DFT results

RPBE-D3(0) on r2SCAN+rVV10 geometries predicts that one NH3 molecule on free-standing monolayer h-BN with a ten-atom hole (two fused rings) whose 8 rim atoms each carry one H (the relaxed defect's two sides differ, and one is called the upper) (remark: r2SCAN+rVV10 missed its lab check on the few such cases measured; a lower path may be missing; partly strain, at r2SCAN+rVV10's lattice constant; only a gas that has settled in a well meets a barrier) has a potential energy at the permeation saddle point relative to infinite gas–sheet separation of -0.22 eV.
rev-vdW-DF2 on r2SCAN+rVV10 geometries gives a single H2O molecule on freestanding graphene with a pore formed by removing one six-carbon ring and substituting N for the 6 edge atoms (remark: r2SCAN+rVV10 missed its lab check on the few such cases measured; partly strain, at r2SCAN+rVV10's lattice constant; only a gas that has settled in a well meets a barrier) a potential energy at the permeation saddle point relative to infinite gas–sheet separation of -0.067 eV.
HSE06-D3(BJ) on r2SCAN+rVV10 geometries predicts that He/graphene (one He atom, pristine free-standing sheet) (remark: r2SCAN+rVV10 missed its lab check on the few such cases measured; partly strain, at r2SCAN+rVV10's lattice constant) has a potential energy at the permeation saddle point relative to infinite gas–sheet separation of 10.33 eV and an activation barrier Ea for the physisorbed species to penetrate the sheet of 10.35 eV.